Computed values

When Sb4SiTe7 in P-3m1, No. 164 is calculated with hybrid DFT (HSE06), the calculated largest spacing between adjacent energy levels near the Fermi level is 0.531 eV and the calculated occupied-unoccupied gap is 0.531 eV.
We ran DFT-PBEsol on SSe2Y2 in Cmcm, No. 63 and found that its calculated largest spacing between adjacent energy levels near the Fermi level is 0.393 eV and its calculated occupied-unoccupied gap is 0.393 eV.
When a Cd dopant on a Ga site (next to 1 Ga and 3 Se) in a sheet of Ga3SSeTe (1 in 18) is calculated with r2SCAN+D4 (remark: doubtful: the k-mesh, or the interpolation on it, may be too coarse), the calculated largest spacing between adjacent energy levels near the Fermi level is 1.837 eV.
We ran hybrid DFT (HSE06) on a neutral S vacancy in In2STe2 in Cm (35-atom cell) and found that its calculated largest spacing between adjacent energy levels near the Fermi level is 2.018 eV and its calculated occupied-unoccupied gap is 2.018 eV.
When a Sb dopant on a Ni site in rutile nickel difluoride (1 in 8) is calculated with hybrid DFT (HSE06), the calculated largest spacing between adjacent energy levels near the Fermi level is 3.537 eV, the total magnetization of the cell is 3 Bohr magnetons and the maximum spin magnetic moment on a single atom is 1.806 Bohr magnetons. Measurements on undoped NiF2 (P42/mnm) find a band gap of 9.0 eV.
We ran DFT (LDA) on a Se dopant on a P site (site 3 of 4) in Al3As2InP2 in R3m, No. 160 (6.25% Se) and found that its calculated largest spacing between adjacent energy levels near the Fermi level is 0.949 eV and its calculated occupied-unoccupied gap is 0.000 eV.
We ran r2SCAN+D3(BJ)+SOC on SSeSi in C2/m, No. 12 and found that its calculated largest spacing between adjacent energy levels near the Fermi level is 2.698 eV and its calculated occupied-unoccupied gap is 2.698 eV.
We ran r2SCAN+rVV10 on Ca substituting for K in Rb2KNbO4 in I-42m (1 in 4) and found that its calculated largest spacing between adjacent energy levels near the Fermi level is 3.345 eV and its calculated occupied-unoccupied gap is 0.000 eV.